gaseous SnCl3(OPh)⁺ (doublet, cation of: trichloro(phenoxo)tin) was studied in ωB97X-D3(BJ), where its Hirshfeld spin population on the phenoxo ligand equals 0.99.
gaseous BCl2(OPh)⁺ (doublet, cation of: dichloro(phenoxy)borane) was studied in ωB97X-D3(BJ), where its Hirshfeld spin population on the phenoxo ligand equals 0.97.
Within ωB97X-D3(BJ), gaseous BCl2(OPh)⁻ (doublet, anion of: dichloro(phenoxy)borane) is found to have a Hirshfeld spin population on the phenoxo ligand of 0.15.